DFT results

An added Mg atom (bonded to 3 O at 1.84 to 1.99 Å; 3.2 Å into the amorphous SiO2 from the electrode's outer plane) at Mg on Si's site (3.2 Å into the amorphous SiO2 from the electrode's outer plane) in a stack of Mo(110)/a-SiO2/Mo(110) stack with 1.8 extra O atoms per nm² was studied in r2SCAN (remark: one small model of the interface; the stack has a lower, rebuilt form; includes a wider rearrangement of the stack), where its q_Bader(Mg) in the ground state equals 1.76 e and its electron gain on the core-hole atom in bands within about 1 eV of the Fermi level equals 0.13.

Within r2SCAN, Mg on Nb's site in NbC (Fm-3m) is found to have a partial charge on magnesium from Bader analysis of 1.70 e, a local magnetic moment on Mg of 0 μ_B, a defect relaxation volume of -0.4 Å^3 and a shortest magnesium-carbon distance of 2.26 Å.

Magnesium replacing hafnium complexed with zirconium replacing hafnium in monoclinic HfO2 (charge -2, atom: Mg with 7 O at 2.02 to 2.50 Å, part of the defect) was studied in r2SCAN, where its Mg Bader charge q (ground state) equals 1.71 e.

Within r2SCAN, boron replacing magnesium complexed with an oxygen vacancy in MgO (Fm-3m, cubic) (charge +1, atom: Mg with 5 O at 2.01 to 2.15 Å and 1 B at 2.37 Å, 2.2 Å from the defect) is found to have a Mg Bader charge q (ground state) of 1.65 e and a shift in the QTAIM atomic charge of Mg from its value in the defect-free crystal of -0.02 e.